Computed values

| crystal | symmetry | theory | shear modulus μ [GPa] | Young's modulus [GPa] | measured |
|---|---|---|---|---|---|
| SrIrO3 | Cmcm | DFT (r2SCAN) | 84 | 217 | - |
| Sc3MgZr4VTc15 | P3m1 | DFT-PBEsol | 45 | 125 | - |
| Zn3MoO6 | R3, no. 146 | r2SCAN+U | 34 | 92 | - |
| Ag4CdSn | Amm2, no. 38 | DFT (r2SCAN) | 26 | 70 | - |
| Na2ZnF4 | Pbam, no. 55 | DFT (r2SCAN) | 30 | 78 | - |
| WIr2B6 | Cmcm | DFT (r2SCAN) | 195 | 487 | - |
| stannite Cu2HgGeS4 | I-42m | DFT (r2SCAN) | 29 | 77 | - |
| LiNi20Si2B6 | Fm-3m, no. 225 | DFT (r2SCAN) | 89 | 238 | - |
| Sr2Rh3Ir2B4 | Cmmm, no. 65 | DFT (r2SCAN) | 93 | 232 | - |
| Cs2MgTe2 | Ibam, no. 72 | r2SCAN+rVV10 | 5 | 13 | - |
| GdYO2Se | P3m1, no. 156 | DFT (r2SCAN) | 65 | 164 | - |
| tetragonal SrCuO2 | - | r2SCAN+U | 74 | 185 | - |
| Ca3Mn2P4 | C2/m | DFT (r2SCAN) | 40 | 99 | - |
| chromium borate (CrBO3) | R-3c, no. 167 | r2SCAN+U | 125 | 315 | - |
| Co2(TeO3)Cl2 | P2_1/m, no. 11 | r2SCAN+U+rVV10 | 24 | 63 | - |
| Mn4Al3Si5 | P4mm, no. 99 | DFT (r2SCAN) | 141 | 337 | - |
| La3Tl | Pm-3m, no. 221 | r2SCAN+rVV10 | 22 | 56 | - |
| CoSnTa2O8 | P-42_1m, no. 113 | r2SCAN+U | 93 | 243 | - |
| ordered Hf0.5Zr0.5 | R-3m, no. 166 | r2SCAN+D4 | 39 | 103 | - |
| Ta4CoSi | P4/mcc, no. 124 | DFT (r2SCAN) | 136 | 341 | - |
| MgTiTeO6 | P4_2nm, no. 102 | r2SCAN+U | 103 | 261 | - |
| In3AsP2 | Imm2, no. 44 | DFT (r2SCAN) | 32 | 83 | - |
| TiAl3 | I4/mmm | DFT (r2SCAN) | 97 | 227 | TiAl3 (D0_22, I4/mmm): Young's modulus = 215.7 GPa; TiAl3 (tI8, I4/mmm): shear modulus = 93 GPa (polycrystal, average of single-crystal constants) |
| Na3SrTa4O12 | Im-3, no. 204 | DFT (r2SCAN) | 109 | 263 | - |